Simulation summary

WNbCN (Pmm2), strained +2.25% in shear between [010] and [001] by DFT-r2SCAN => mean density of states in a window of roughly ±0.2 eV centred on EF 0.103 states/eV per atom, energy difference ΔE with respect to the unstrained lattice 3.787 meV atom⁻¹, shearing stress 4.897 GPa
Ti5Al2C3 (R-3m), -1% uniaxial strain along [1-100] by DFT-PBE => mean density of states in a window of roughly ±0.2 eV centred on EF 0.307 states/eV per atom
Al2InGaSe6 (P-3m1) by optB88-vdW => mean density of states in a window of roughly ±0.2 eV centred on EF 0.430 states/eV per atom
tungsten titanium oxide (WTiO4) (Cmmm) by vdW-DF-C09 => mean density of states in a window of roughly ±0.2 eV centred on EF 0.587 states/eV per atom
hexagonal close-packed La, uniaxial ε_[11-20] = +2.4%, ε⊥ = 0 by DFT (LDA) => mean density of states in a window of roughly ±0.2 eV centred on EF 1.725 states/eV per atom, mean magnitude of the group velocity on the Fermi surface 3.857 10⁵ m/s, energy difference ΔE with respect to the unstrained lattice 3.273 meV atom⁻¹, uniaxial stress σ (positive in tension) 1.071 GPa
CoMnSeTe (P3m1), uniaxial strain ∥ [0001]: +1.5% by DFT-PBEsol => mean density of states in a window of roughly ±0.2 eV centred on EF 0.806 states/eV per atom, mean magnitude of the group velocity on the Fermi surface 3.085 10⁵ m/s, electron spin polarization in an energy window around EF -5.98 %, maximum site-projected spin moment 3.330 μB, energy difference ΔE with respect to the unstrained lattice 0.734 meV atom⁻¹, uniaxial stress σ (positive in tension) 1.027 GPa
Cd5S3Se2 (R-3m) by DFT-PBEsol (remark: doubtful) => mean density of states in a window of roughly ±0.2 eV centred on EF 0.116 states/eV per atom
hafnium molybdenum nitride (HfMoN2) (P-3m1), uniaxial strain ∥ [1-100]: +2.25% by DFT-r2SCAN => mean density of states in a window of roughly ±0.2 eV centred on EF 0.341 states/eV per atom
cobalt hafnium zirconium silicide (Co4HfZrSi4) (Cmmm), at p = 10 GPa by PW91 => mean density of states in a window of roughly ±0.2 eV centred on EF 0.487 states/eV per atom
SbGaSe2Te (C2/m), +1% (100) biaxial strain by PBE+D3(BJ) => mean density of states in a window of roughly ±0.2 eV centred on EF 0.297 states/eV per atom, average of the two in-plane principal stresses (tension taken as positive) 0.736 GPa
copper mercury nitride (Cu2Hg2N) (P4/mmm) by DFT (LDA) (remark: doubtful: it relaxed to a cell whose proportions differ from the given one's by over 8%) => mean density of states in a window of roughly ±0.2 eV centred on EF 0.267 states/eV per atom
YZn5 intermetallic (P6/mmm) by DFT-r2SCAN => mean density of states in a window of roughly ±0.2 eV centred on EF 0.279 states/eV per atom